First-principles data

Formula; Symmetry; Case; Method; Remark; Result
Fe1 Ru1; C2/m; -; r²SCAN; -; density of electronic states g(E) within roughly 0.4 eV on either side of the Fermi level 1.089 states/eV per atom
Si3 Sn1; P-3m1; substitutional boron on the silicon site (next to 4 Si), site fraction 1/24; MACE-MPA-0 (machine-learned potential); -; energy of substitution 1.19 eV
lead(II) titanate (PbTiO3); P4mm; neutral titanium monovacancy, 30-atom supercell, referenced to the pure elements; PBE; doubtful: it includes the strain energy of another functional's geometry; formation energy E_f 11.67 eV
S4 Sn1 Zr1; P2/m; 2D sheet, layer number N = 1; optB86b-vdW; -; EA 6.40 eV
Ge1 Si5; P2/m; substitutional nitrogen on the germanium site, site fraction 1/4; PET-OMat-S (machine-learned potential); -; energy of substitution 0.86 eV
Ni1 Sn8 Zn1; C222; (100) face, 12.9 Å slab; r2SCAN+rVV10; -; density of electronic states g(E) within roughly 0.2 eV on either side of the Fermi level 0.462 states/eV per atom
orthorhombic magnesium silicon nitride; Pna21; (010) face, 9.7 Å slab; LAK; -; EA 2.33 eV
Al1 Ga1 In2 Sb4; Pmm2; neutral aluminum antisite on the indium site, 32-atom supercell, referenced to the pure elements; PET-OMat-S (machine-learned potential); -; formation energy E_f -0.06 eV